DFT results

potassium tribromide in R-3m / DFT (PBEsol) / formation energy per atom: -1.05 eV atom⁻¹
In2TiF6 in C2/m, (010) surface, 11.3 Å film / HSE06 hybrid DFT / valence band maximum below the vacuum level: 6.45 eV
Co1 Fe5 Mn1 Pt1 in Amm2 / r2SCAN meta-GGA / DOS within ~0.4 eV of E_F: 0.533 states/eV per atom / spin polarisation near the Fermi level: -46.95 % / largest atomic spin magnetic moment: 3.541 μB
As6 B1 Ga3 In2 in Pmm2, neutral vacant As site (Va_As) (site 2 of 6), 24-atom cell / HSE06 hybrid DFT / computed E_LUMO − E_HOMO: 0.000 eV